Calculated properties

| formula | symmetry | system | measured | functional | remark | total (electronic + ionic) dielectric constant |
|---|---|---|---|---|---|---|
| Mg2ZnCdPt2O8 | Imm2, no. 44 | under uniaxial strain of +0.5% in the [010] direction | - | PBEsol | doubtful | 10.4 |
| K2PtSe2 | Immm | +1.5% shear strain between [100] and [010] | - | PBEsol | - | 10.3 |
| LiIBr2 | P63/mmc | - | - | PBEsol | doubtful | 12.3 |
| Cd2Mg2S3Se | Pmm2 | at 3 GPa | - | PBEsol | - | 7.8 |
| scheelite calcium wolframate | - | - | static permittivity 10 (ceramic, microwave frequency) | r²SCAN | - | 10.3 |
| Ag2ZnSiS4 | I-4, no. 82 | - | - | PBEsol | - | 9.4 |
| ScBi2SbS6 | P1 | +1.2% uniaxial strain along [001] | - | r²SCAN | - | 29.8 |
| Na2PdF6 | P-3m1 | - | - | r²SCAN | - | 29.0 |
| MgZnHfO4 | Imma | - | - | PBEsol | - | 15.2 |
| CaCu2SiS4 | I-42m, no. 121 | under uniaxial strain of -0.8% in the [100] direction | - | PBEsol | - | 10.6 |
| Li5AuO4 | C2/m | - | - | r²SCAN | - | 7.5 |
| Cd2Zn4SeS5 | P1, no. 1 | under uniaxial strain of +3% in the [001] direction | - | PBEsol | - | 9.9 |
| BaSr2In3Sn3H3 | R3, no. 146 | - | - | PBEsol | doubtful | 26.0 |
| CaCd2Sb2 | P-3m1, no. 164 | external pressure of 2 GPa | - | r²SCAN | doubtful | 21.0 |
| CsK2Rb2F5 | C2/m, no. 12 | - | - | PBEsol | - | 7.8 |
| CsRbO2 | Imm2, no. 44 | - | - | PBEsol | - | 6.9 |
| Na3MoO3F3 | R3, no. 146 | - | - | r²SCAN | - | 6.0 |
| Ga2Al2BP5 | R3m | +1.5% biaxial strain in the (10-10) plane | - | r²SCAN | doubtful | 10.6 |
| Be2CdZnS4 | P3m1 | - | - | r²SCAN | - | 8.4 |
| delafossite LaCuO2 | R-3m | - | - | PBEsol | - | 12.5 |
| Ba6Se3TeS2 | C2/m, no. 12 | -3% isotropic strain within the (001) plane | - | r²SCAN | - | 12.9 |
| bismuth orthoniobate (BiNbO4) | Pbcn, no. 60 | - | BiNbO4 (Pnna): static permittivity 41.5 (ceramic, microwave, with 0.4 wt% B2O3 sintering aid, sintered 960 C) | PBEsol | - | 72.7 |
| Li2BeS2 | Ibam, no. 72 | - | - | r²SCAN | - | 19.8 |
| Na3ScCl6 | R-3, no. 148 | - | - | r²SCAN | - | 6.6 |